Q: What does a learned potential, harmonic, on a structure that the potential relaxed and DFT didn't give for KCoC4O4 (space group P-43m)?
A: The wavenumber of the lowest-lying q = 0 optical phonon computed with an ML potential (negative for an unstable mode) is -25 cm^-1, the highest zone-centre mode wavenumber from an ML force field neglecting LO/TO splitting is 2044 cm^-1, the phonon ω_min over cell-doubling q (ML potential, < 0 if imaginary) is -26 cm^-1, the MLIP minimum phonon frequency ω_min (negative if imaginary, otherwise 0) is -26 cm^-1 and the maximum phonon frequency (machine-learning potential) is 2052 cm^-1.